Formula	Space group	Case	Functional	Calculated E_g [eV]	measured
MgIrGa	I4mm	+2% biaxial strain in the (001) plane, other dimensions held	HSE06 hybrid DFT	0.00	-
LiAgC2	P-6m2	-	DFT (PBEsol)	1.10	-
tetragonal zircon BiVO4	I4_1/amd	-	HSE06 hybrid DFT	3.74	-
PtIrSi	F-43m	-	HSE06 hybrid DFT	0.00	-
VGa	Cmcm	+1.5% biaxial strain in the (001) plane	HSE06 hybrid DFT	0.00	unstrained VGa (phase not stated): band gap = 0 eV (a metal, no gap)
VNi5	Cmmm	-	AM05	0.00	-
Co5Li	P4/mmm	-	PBEsol+SOC	0.00	-
HfTaSi	P4/nmm	-	MS2	0.00	-
CsMgH3	R-3m	-	HSE06 hybrid DFT	3.66	-
Ni2SiO4 spinel	-	+0.8% biaxial strain in the (110) plane	HSE06 hybrid DFT	4.60	-
ordered InP0.2Sb0.8	R3m	+3% biaxial strain in the (0001) plane	BLYP	0.00	-
Sc4Al3	P6/mmm	-	WC	0.00	-